Simulation summary

vdW-DF2 gives Pb3Sn3Si4Ge2 in Cm, #8 (remark: doubtful: it includes the strain energy of another functional's geometry) an energy of mixing from Sn3Si2Ge and Pb3Si2Ge in the Imm2 structure of 12.39 meV/atom.